With HSE, we obtain for CsSbSe2 (space group P21/c) a theoretical least direct gap of 2.12 eV and a theoretical band gap with spin-orbit coupling of 1.89 eV.